Computed values

crystal, system, functional, remark, result
B in place of one Si atom in the top plane of the Si-terminated C49-TiSi2(021) surface, axes a < c < b, RPBE on rescaled rev-vdW-DF2 geometries, the same calculation in rev-vdW-DF2 missed its lab check on pure metals; the real surface would probably be partly covered by its own adatoms, "substitution energy (B taken from gaseous BH3 minus 3/2 H2, Si returned to solid Si) 0.22 eV; segregation energy (from the like site 5.4 Å deep, negative if this site is favored) 0.54 eV"
OH⁺ + In(OH)2 + 2e⁻ fragmentation channel of gas-phase In(OH)3 under electron impact, -, r²SCAN-D4//ωB97X-D3(BJ), not checked against measurements, thermochemical threshold energy at 0 K 16.31 eV
SiON wet-etch step in which HF2⁻ cleaves the Si-N bond of the model cluster Si(NHSiH3)(OSiH3)(OH)-NHSiH3 in water, "1 M etchant, 3 more waters treated explicitly, associative channel", ωB97M-V/C-PCM//B3LYP-D4, this method missed its lab check, "Gibbs energy of the reactant complex relative to the separated reactants (25 °C) 20.5 kJ/mol; Gibbs energy of the first transition state relative to the separated reactants (Si-F forms, 25 °C) 49.2 kJ/mol; Gibbs energy of the first intermediate relative to the separated reactants (adduct, 25 °C) 29.4 kJ/mol; Gibbs energy of the second transition state relative to the separated reactants (2 H transfers, 25 °C) 50.3 kJ/mol; Gibbs energy of the second intermediate relative to the separated reactants (adduct, 25 °C) 13.4 kJ/mol; Gibbs energy of the third intermediate relative to the separated reactants (adduct, 25 °C) 14.4 kJ/mol"
amorphous InZnO_x (In/Zn = 1/3), "Zn atom (bonded to 5 O; 1.84 Å from the defect) at an O vacancy (charge 0; the missing O was bonded to 1 In and 3 Zn; nearest metals In at 1.7 Å, Zn at 1.8 Å, Zn at 1.9 Å, Zn at 2.3 Å and Zn at 3.4 Å)", DFT (r2SCAN), not checked against measurements; a learned potential made the glass; with the core hole its sign may differ, initial-state Zn 1s binding-energy shift (relative to its element's mean in the defect-free film) 0.55 eV; initial-state Zn 1s binding-energy shift (relative to the same atom without the defect) 0.54 eV
the gas-phase reaction Al(NH2)2(NMe2) → Al(NH2)2 + NMe2, -, a collision-limit estimate on ωB97M-V//PBE0-D3(BJ), not checked against measurements, log10 of an upper bound on the high-pressure rate constant in s⁻¹ (200 °C) -24.3; log10 of an upper bound on the high-pressure rate constant in s⁻¹ (300 °C) -16.8; log10 of an upper bound on the high-pressure rate constant in s⁻¹ (400 °C) -11.5
amorphous In-Ga-Zn-O (In:Ga:Zn = 1:3:6), "H atom (neighbours Zn at 1.61 Å (which has 3 O), Zn at 1.65 Å (3 O); nearest O at 2.55 and 2.65 Å) at interstitial H (charge -1; as H on metal; nearest metals Zn at 1.6 Å, Zn at 1.6 Å, In at 2.7 Å, Zn at 3.1 Å and Zn at 3.2 Å)", DFT (r2SCAN), "such values missed their lab check, which had only other elements; a learned potential made the glass; usually not the lowest form at this charge; includes a lasting rearrangement of the glass", quadrupole coupling C_Q of ²H 0.075 MHz; field-gradient asymmetry η 0.37
gas-phase dissociative electron attachment e⁻ + Ir(EtCp) → Ir⁻ + EtCp, -, r²SCAN-D4//ωB97X-D3(BJ), not checked against measurements, thermochemical threshold energy at 0 K 1.48 eV
electron-induced dipolar dissociation of gaseous MoO2Cl2(AsH3) into O⁻ and MoOCl2(AsH3)⁺, -, ωB97M-V//ωB97X-D3(BJ), not checked against measurements, thermochemical threshold energy at 0 K 11.37 eV